alpha-quartz SiO2, Hf_Si–F_O pair, total magnetic moment 0 μB for q = +1 and 1 μB for q = 0, metastable configuration at q = 0; HISS (remark: it has rearranged away from the named sites; one charge is never the lowest (negative U); one vibration describes it poorly; from an extrapolated curve; such barriers missed their lab check, and real ones can be far lower); E_b,n (classical, CC diagram, q = +1 before capture): 0.02 eV
F loss from WOF4* to give WOF3* and F* on the Si-terminated (112) facet of tetragonal-phase WSi2 already carrying 7.2 H adatoms per nm², A = 1.24 nm²; harmonic transition-state theory on optB88-vdW//rev-vdW-DF2 (remark: the same calculation in rev-vdW-DF2 missed its lab check on clean surfaces' barriers; the barrier may be too high, as the path starts above the reactants' lowest state; the layer rearranges into a higher form than its reference, and a lower one may exist; any barrier to entering the layer is left out; may be too fast, as any rise to the separated fragments isn't counted); decadic logarithm of the reactive sticking coefficient at 300 °C in the absence of blocking by the layer: -4.8
β-Ga2O3 [C2/m], As on O's site, threefold (two tetrahedral Ga neighbors) O site, charge +1; r2SCAN + T-matrix (remark: not checked against measurements; the defect's scattering is probably a little low; a charged defect's resonance can depend on the cell's size); ν_res, lowest resonant scattering frequency of phonons, sharp or broad, from phase shifts: 2.0 THz
Cl/1T-ZrS2 monolayer (single adatom); HSE06+D3(BJ)//r2SCAN+rVV10 (remark: not checked against measurements); adsorption energy relative to the free atom (negative = bound): -0.876 eV